Computed values

Calculations on calcium oxide [F4̄3m, No. 216] with r²SCAN yield an ε_∞ (isotropic average) of 3.087, a polarization-averaged long-wavelength refractive index of 1.757 and a double refraction (n_e − n_o) of 0.000. As measured, CaO (Fm-3m) has an electronic permittivity of 3.27. As measured, CaO (cubic, Fm-3m) has a refractive index of 1.8396 (single crystal, at 589 nm, 298 K).
With HSE, we obtain for Sr₄Sb₂O [I4mm, No. 107] (lattice fixed to that of Sr₄Bi₂O) a theoretical direct gap E_g,dir of 1.734 eV.
Calculations on ordered Ba₀.₅Ca₀.₅As [P6̄m2, No. 187] (under uniaxial strain of -1% in the [11̄00] direction) with HSE yield a cell length a of 4.748 Å, a unit-cell edge length c of 6.380 Å, a theoretical density of 4.332 g/cc, an average nearest-neighbour interatomic distance of 2.855 Å, a d_min(As–first shell) of 2.526 Å and a longest As–X distance (X = first-shell neighbor) of 2.526 Å.
Calculations on Ta₂NbN₃ [Amm2, No. 38] with PBEsol+DMFT yield a theoretical band gap of 0.00 eV.
Calculations on Rb₄OCl₂ [I4/mmm, No. 139] with DFT-LDA (remark: doubtful: the gap is so narrow that the bands may be inverted) yield a harmonic mean of the directional hole effective masses of 0.875 m₀.
With r²SCAN, we obtain for Nb3Zn [Pm-3m] an E_f of 0.01 eV/atom.
Calculations on Mg₃MoAs₄ [Pmn2₁, No. 31] with HSE yield a theoretical direct gap E_g,dir of 1.211 eV.
Calculations on SrLaPS [R3m, No. 160] with TM yield an average volume per atom of 27.5 Å^3/atom.